Calculated properties

amorphous InGaZnO4 (cooled at 270 K/ps), Zn atom (bonded to 5 O; to 4 O without the defect; 3.02 Å from the defect) at an O vacancy (charge +2; the missing O was bonded to 1 Ga and 2 Zn; nearest metals Ga at 2.0 Å, Ga at 3.0 Å, Zn at 3.0 Å, Zn at 3.0 Å and Ga at 3.1 Å) | HSE06 on r2SCAN geometries (remark: such values missed their lab check; a learned potential made the glass; includes a lasting rearrangement of the glass) | C_Q(⁶⁷Zn) 15.3 MHz